Calculated properties

We ran harmonic transition-state theory on RPBE//rev-vdW-DF2 on the reaction Ru(MeCp)2* → Ru(MeCp)* + (MeCp)* on Ru(0001) precovered with 7.5 NH per nm² (1.59 nm² of surface per periodic cell) (remark: the layer has a lower arrangement that the search missed; DFT didn't follow the whole path; may be too fast, as any rise to the separated fragments isn't counted) and found that its log10 of the reactive sticking coefficient at 300 °C, neglecting site blocking by the layer is -32.9.